compound & space group & case & theory & frequency below which heat is carried in 100 nm grains (50%) [cm-1] & frequency below which heat is carried in 100 nm grains (90%) [cm-1] \\
\hline
MnGaAlSe$_4$ & No. 82 & absolute temperature 600 K & r2SCAN+rVV10 & 46 & 94 \\